Computed values

Compound & Case & Theory & Remark & Energy of the segregated solute minus that of the solute on a substitutional site in bulk HfO2 [eV] \\
\hline
Al substituting for Hf at the (-111) twin boundary in monoclinic HfO2 & substituting for Hf 0.6 Å from the boundary plane, charge -1, one solute atom per 1.32 nm² & r²SCAN & not checked against measurements; no finite-size charge correction; the two grains differ in potential & 0.00 \\